Computed values

When NbZn3 in P-6m2, hexagonal is calculated with r2SCAN+D3(BJ)-ATM+SOC, the DOS within ~0.4 eV of E_F is 0.545 states/eV per atom.
When a substitutional Ag impurity at the Rh site (Ag(Rh)) (next to 3 Ir and 9 Rh) in IrRh4 in R-3m, rhombohedral (1 out of 28) is calculated with optPBE-vdW, the DOS within ~0.4 eV of E_F is 1.320 states/eV per atom.
When a neutral Mg vacancy in Mg2Pt5Cu in I4/mmm (32-atom cell) is calculated with DFT-r2SCAN, the DOS within ~0.4 eV of E_F is 0.623 states/eV per atom.
When Ba2Ga3Si in P-6m2 is calculated with M06-SX, the DOS within ~0.4 eV of E_F is 0.379 states/eV per atom.
When a neutral Ga-on-Al antisite (Ga(Al)) in Ti3Ir2CuGaAl2 in Amm2, orthorhombic (27-atom host supercell) is calculated with r2SCAN+SOC, the DOS within ~0.4 eV of E_F is 0.479 states/eV per atom.
We ran DFT-PBEsol on Pt substituting for Ge (site 2 of 2) in Pd2Ge in P31m (1 in 9) (remark: doubtful: it relaxed to a cell whose proportions differ from the given one's by over 8%) and found that its DOS within ~0.4 eV of E_F is 0.406 states/eV per atom.
When a substitutional Al impurity at the Ge site (Al(Ge)) in PdPtGe in P63mc, hexagonal (1 out of 12) is calculated with DFT-HSE06, the DOS within ~0.4 eV of E_F is 0.267 states/eV per atom.
When Hf3TiC2N2 in P4/mmm, tetragonal is calculated with DFT-r2SCAN, the DOS within ~0.4 eV of E_F is 0.274 states/eV per atom.